r2SCAN+rVV10 predicts that triisobutylaluminium adsorbed on a full inhibitor layer of aniline (bound by aniline → C6H6N* + ½ H2; 2.7 per nm²) on clean W(110) surface (1.48 nm² supercell) has a d_min(Al_molecule–N_inhibitor) of 2.07 Å, a vertical distance of the precursor's Al above the undisturbed layer's highest heavy atom of -0.4 Å and a Q_Bader(adsorbate) of 0.02 e.